First-principles data

With r2SCANh, we obtain for Sr16Bi7PdSc7HfO48 (space group P-1) a volume per atom of 13.6 Å3/atom.